Calculated properties

single H₂O molecule on a suspended graphene membrane with one hydrogen-passivated pore (ten atoms of two fused rings removed, 8 edge sites, one H per site), saddle-point configuration for penetration by r2SCAN+rVV10 => centre-of-mass distance to the sheet's mid-plane 0.83 angstrom, lateral offset d∥ of the centre of mass relative to the defect centre 0.23 angstrom, angle between the line from the molecule's O to the mean of its H and the normal that points away from the sheet 74 degrees, Bader charge q of the molecule 0.01 e, shortest distance from the molecule's H to the sheet's H 1.90 Å, closest O(molecule)···H(sheet) contact 2.39 angstrom